r2SCAN+rVV10 predicts that Fe<sub>As</sub> in alpha-As<sub>2</sub>Te<sub>3</sub> in C2/m (4i Wyckoff site, 6 Te neighbours, mean distance 2.88 Å) (remark: this charge state isn't settled) has a d<sub>min</sub>(Fe–Te), q = +2 of 2.52 Å, an off-centre displacement of the Fe atom at charge +2 of 0.06 Å, a d<sub>min</sub>(Fe–Te), q = +1 of 2.59 Å, an off-centre displacement of the Fe atom at charge +1 of 0.10 Å, a d<sub>min</sub>(Fe–Te), q = 0 of 2.59 Å and an off-centre displacement of the Fe atom at charge 0 of 0.12 Å.